{"compound": "orthorhombic RbBiZnTe3", "space_group": "Cmcm", "method": "r2SCAN meta-GGA", "average Te 3d5/2 screening shift [eV]": 0.78}
{"compound": "trigonal Al2ZrTe4Cl2", "space_group": "P-3m1", "system": "element: Te", "method": "r2SCAN meta-GGA", "average Te 3d5/2 screening shift [eV]": 0.89}